Computed values

Crystal, Space group, System, Functional, Remark, Result
hexagonal Ga4LiY, "P-6m2, hexagonal", relaxed using the r2SCAN functional, PBEsol + Boltzmann transport with a constant relaxation time, the same calculation in r2SCAN missed its lab check on Hall coefficients for a constant mean free path; the mean Hall coefficient's sign depends on the scattering that is assumed, ordinary Hall coefficient for B ∥ a and ωcτ ≪ 1 at 295 K (RH < 0 for electrons) -8.80 ×10⁻¹⁰ m³/C; ordinary part of the weak-field Hall coefficient at 295 K for H//c (RH < 0 if electron-like) 45.9 ×10⁻¹⁰ m³/C; directional mean of the ordinary Hall coefficient for ωcτ ≪ 1 at 295 K (RH < 0 for electrons) 9.43 ×10⁻¹⁰ m³/C
a-InGaZnO4 model prepared by cooling at 270 K/ps, -, "Ga atom (bonded to 5 O; to 4 O without the defect; 3.29 Å from the defect) at an O vacancy (charge +2; the missing O was bonded to 2 In, 1 Ga and 1 Zn; nearest metals In at 2.3 Å, Zn at 2.5 Å, In at 3.0 Å, Ga at 3.3 Å and Ga at 3.4 Å)", HSE06 on r²SCAN geometries, such values missed their lab check; a learned potential made the glass; includes a lasting rearrangement of the glass, ⁷¹Ga quadrupole coupling constant (C_Q) -4.3 MHz